Computed values

a Ge vacancy near the HfO₂/Ge(001) interface (Ge region, 3.2 Å from its upper (001) boundary with HfO₂ (interface no. 1), 4 Ge in the site's first coordination shell) was studied in HISS (remark: one site in one model; shallow levels aren't counted; includes a wider rearrangement of the stack), where its q(E_F = E_VBM), Ge equals 4 e and its equilibrium defect charge for the Fermi level at E_C of Ge equals 1 e.
Within TASK, substitutional N on a threefold-coordinated Ge site with three Ge neighbors near the GeO₂/Ge(001) interface (1.5 Å from interface 2 on the Ge side) (remark: one site in one model; shallow levels aren't counted) is found to have a q(E_F = E_VBM), Ge of 0.00 e and an equilibrium defect charge for the Fermi level at E_C of Ge of -1 e.